Calculated properties

Sc2Mn3Al in R-3m, neutral Mn vacancy, 24-atom cell by DFT (r2SCAN) => average outward displacement of the defect's nearest neighbors 0.047 Å, largest displacement magnitude among host-lattice atoms 0.173 Å
CaPd2In7 in I4/mmm, No. 139, neutral point defect Va(In) (10-fold site), supercell size: 30 atoms by DFT (r2SCAN) => average outward displacement of the defect's nearest neighbors -0.059 Å, largest displacement magnitude among host-lattice atoms 0.439 Å
Ge6SSe3Te2 in P1, No. 1, neutral point defect Ge(Se) (site 1 of 3), supercell size: 36 atoms by DFT-PBEsol => average outward displacement of the defect's nearest neighbors -0.070 Å, largest displacement magnitude among host-lattice atoms 0.131 Å
TaTi7Si7Ge in Pm, No. 6, neutral point defect Va(Si) (site 3 of 7), supercell size: 32 atoms by DFT-PBEsol => average outward displacement of the defect's nearest neighbors -0.012 Å, largest displacement magnitude among host-lattice atoms 0.055 Å
ordered Sn0.4375Ge0.5625 in Cm, No. 8, neutral point defect Va(Sn) (site 4 of 7), supercell size: 48 atoms by DFT (r2SCAN) => average outward displacement of the defect's nearest neighbors -0.438 Å, largest displacement magnitude among host-lattice atoms 0.500 Å
In5Te6 in C2/m, No. 12, neutral point defect Va(Te) (site 1 of 2), supercell size: 33 atoms by DFT (r2SCAN) => average outward displacement of the defect's nearest neighbors 0.215 Å, largest displacement magnitude among host-lattice atoms 0.277 Å
CdHg2Zn3Se6 in Pmm2, neutral Hg vacancy (site 2 of 2), 24-atom cell by DFT (r2SCAN) => average outward displacement of the defect's nearest neighbors -0.181 Å, largest displacement magnitude among host-lattice atoms 0.195 Å
PtNb2S4Se2 in C2/m, No. 12, neutral point defect Pt(S) (next to 3 Nb), supercell size: 27 atoms by r2SCAN+rVV10 => average outward displacement of the defect's nearest neighbors -0.010 Å, largest displacement magnitude among host-lattice atoms 0.055 Å
Sr2Ag4ZnAl3 in P-4m2, neutral Al vacancy (5-fold site), 40-atom cell by DFT (r2SCAN) => average outward displacement of the defect's nearest neighbors 0.037 Å, largest displacement magnitude among host-lattice atoms 0.597 Å
ordered Ga0.5Al0.5P in P2_1/m, No. 11, neutral point defect Va(P) (next to 1 Al, 2 Ga and 1 P), supercell size: 32 atoms by DFT (r2SCAN) => average outward displacement of the defect's nearest neighbors -0.146 Å, largest displacement magnitude among host-lattice atoms 0.348 Å
CsK2PdF5 in P4/mbm, neutral F vacancy (6-fold site), 36-atom cell by hybrid DFT (HSE06) (remark: doubtful: a label or description may not fit the structure that was computed) => average outward displacement of the defect's nearest neighbors -0.122 Å
MgCu2SiS2Se2 in C2, No. 5, neutral point defect Si(Mg), supercell size: 32 atoms by hybrid DFT (HSE06) => average outward displacement of the defect's nearest neighbors 0.053 Å, largest displacement magnitude among host-lattice atoms 0.292 Å